NbScCa₂O₆ (space group P4/mmm), on the lattice of Sr2ScNbO6 by DFT-PBEsol (remark: doubtful) → conduction-band effective mass 0.42 m₀
TiOsAs (space group P31m) by DFT-PBEsol (remark: doubtful: the cell's symmetry or starting geometry may have kept it from a lower structure) → density of states within about 0.2 eV of the Fermi energy 0.736 states/eV per atom
Ag2In2Bi (space group Cm) by DFT-r2SCAN (remark: doubtful: the k-mesh, or the interpolation on it, may be too coarse) → density of states within about 0.2 eV of the Fermi energy 0.358 states/eV per atom
PbEuS₂ (space group R3̄m), -1.5% biaxial strain in the (0001) plane by DFT-r2SCAN → magnetic moment 1.75 μB per atom
SnHfSi₂O₈ (space group Immm) by HSE06@PBE → computed direct gap E_g,dir 4.130 eV
Hf3S4Se2 (space group P-3m1) by rVV10 → volume per atom 23.7 Å³/atom
ReK₂F₄Cl₂ (space group P4/mmm), at 6 GPa by DFT-PBE → magnetic moment 0.28 μB per atom
Cu₆AgCo (space group P4/mmm), -3% biaxial strain in the (001) plane by DFT-PBE → lattice constant a 3.593 angstrom, c-axis lattice parameter 7.615 angstrom, ρ 9.255 g/cm^3, mean nearest-neighbor separation 2.541 angstrom, min. Ag–1NN distance 2.541 angstrom, maximum first-shell Ag–neighbour separation r_max 2.696 angstrom